Computed values

Task: estimate the DFT-PBEsol result for neutral Al on the As site (site 2 of 2) in ordered AlP0.6As0.4 (space group R3m) (supercell of 30 atoms).
Answer: mean outward NN displacement Δr around the defect 0.079 Å and greatest distance moved by any host atom 0.213 Å

Task: estimate the PBE+D3(BJ) result for neutral Mo on the Zr site (site 2 of 2) in MoS3TeZr (space group P3m1) (supercell of 36 atoms).
Answer: mean outward NN displacement Δr around the defect -0.130 Å and greatest distance moved by any host atom 0.147 Å

Q: What does DFT-r2SCAN give for a neutral Te vacancy in S2Sb2SnTe2 (space group R-3m) (supercell of 28 atoms)?
A: The mean outward NN displacement Δr around the defect is -0.101 Å and the greatest distance moved by any host atom is 0.708 Å.

Task: estimate the DFT (LDA) result for a neutral O vacancy (next to 3 Mg and 3 Zn) in Mg2O3Zn (space group P-3m1) (+1.2% equibiaxial strain in (0001) ∥ cubic {111}, supercell size: 24 atoms).
Answer: mean outward NN displacement Δr around the defect -0.040 Å and greatest distance moved by any host atom 0.142 Å